* Si–O bond rupture on acid hydrolysis of Si(OCH2CH3)3-OCH2CH3 with H3O⁺ in aqueous medium, 3 further explicit waters, etchant at 1 mol/L, an alternative to the lowest path found, associative path: ωB97M-V/SMD//B3LYP-D4 (remark: this method missed its lab check; probably too high, as the hydronium must stay beside the bond) activation free energy at 25 °C (largest rise from the reactants or any earlier minimum) 78.6 kJ/mol
* aqueous oxidation of the Si-As bond of Si(OH)3-AsH2 (a cluster model of arsenic-doped silicon) by H2O2, 3 further explicit waters, etchant at 1 mol/L, an alternative to the lowest path found, multistep oxidation: ωB97M-V/C-PCM//B3LYP-D4 (remark: this method missed its lab check; probably too high, as this functional overestimates saddles with a long O-O bond) activation free energy at 25 °C (largest rise from the reactants or any earlier minimum) 127.8 kJ/mol